When CsSb(SO₄)F₂ (space group Pna2₁) is calculated with r²SCAN, the per-atom electron population of the occupied S(3p) states is 1.2, the occupied S 3p band center relative to the valence band maximum is -5.86 eV, the per-atom electron population of the occupied O(2p) states is 4.9, the occupied O 2p band center relative to the valence band maximum is -2.71 eV, the per-atom electron population of the occupied F(2p) states is 5.6 and the occupied F 2p band center relative to the valence band maximum is -3.38 eV.
We ran r2SCAN+rVV10 on C₁₄H₁₃N₅O₂S (space group P1̄) and found that its per-atom electron population of the occupied C(2p) states is 2.7, its occupied C 2p band center relative to the valence band maximum is -5.14 eV, its per-atom electron population of the occupied H(1s) states is 0.7, its occupied H 1s band center relative to the valence band maximum is -5.53 eV, its per-atom electron population of the occupied O(2p) states is 4.4 and its occupied O 2p band center relative to the valence band maximum is -4.04 eV.
When LaMgAuAl₂ (space group Imm2) is calculated with r²SCAN, the per-atom electron population of the occupied Al(3p) states is 2.5 and the centroid of the occupied Al 3p PDOS (EF = 0) is -2.40 eV.
When Cu₃O₂(AsO₄) (space group Cmc2₁) is calculated with r²SCAN, the mh* along c is 4.5 m_e, the hole eff. mass (b direction) is 8.2 m_e and the effective mass of holes in the a direction is 11 m_e.
We ran r²SCAN on SrCa4InAl5 (space group P-6m2) and found that its electronic DOS at the Fermi energy is 0.49 per eV per atom.
We ran r²SCAN on YSc5Ni2 (space group Cmcm) and found that its principal component of the electric field gradient at the yttrium site is -1.80 ×10²¹ V/m², its EFG asymmetry (Y) is 0.93, its principal component of the electric field gradient at the nickel site is -6.83 ×10²¹ V/m², its EFG asymmetry (Ni) is 0.95, its magnitude of CQ(Ni) is 26.7 MHz and its maximum nickel nuclear quadrupole resonance (NQR) frequency is 15.3 MHz.
We ran r²SCAN on CuMgSbSe3 (space group P21/m) and found that its NN Cu–Se separation is 2.38 Å, its NN Mg–Se separation is 2.56 Å and its NN Sb–Se separation is 2.68 Å.
We ran r2SCAN+rVV10 on Mg₂GeI₆ (space group P3̄1m) and found that its volume per atom is 34.8 Å³ per atom.